Calculated properties

| compound | space group | theory | result |
|---|---|---|---|
| NaSnP | P63mc | GW (G₀W₀@PBE) | theoretical minimum direct band gap 1.499 eV |
| HfSe4Sn | #164 | PBE+D3(BJ) | atomic volume 25.1 Å³/atom |